Calculated properties

When thermal ALD of TiSi2 on Si-terminated C49-TiSi2(021) (axes a < c < b) from Ti(N(CH3)2)2Cl2, then SiH2I2 (doses: 10 Pa for 2 s then 100 Pa for 10 s, with 5 s purges) is calculated with a mean-field microkinetic model on rev-vdW-DF2 (worse than guessing on published processes) (remark: this model missed its lab check; growth from the precursor alone may be false; the model has no sink for the precursor's carbon, so any that stays limits growth; some by-products' volatility is assumed; no growth of TiSi2, with solid Si3N4 favoured; that may be false, as this functional puts deposition too far uphill; the precursor alone deposits more if its residues can form a compound; not yet steady), the net Si growth per cycle (300 °C) is 0.033 atoms/nm² and the net Ti growth per cycle (300 °C) is 0.016 atoms/nm².
We ran a mean-field microkinetic model on r2SCAN+rVV10//rev-vdW-DF2 (worse than guessing on published processes) on the Ti5Si3 film grown by thermal ALD from sequential TiF4 and SiH3Cl exposures, in that order, on Si/Ti-terminated Ti5Si3(0001) (doses: 10 Pa for 2 s then 100 Pa for 10 s, with 5 s purges) (remark: this model missed its lab check; some by-products' volatility is assumed; self-limited growth, off the film's composition; the outcome rests on a by-product's vapour pressure, which is very unsure) and found that its net Si growth per cycle (400 °C) is 7.1 atoms/nm² and its net Ti growth per cycle (400 °C) is 3.5 atoms/nm².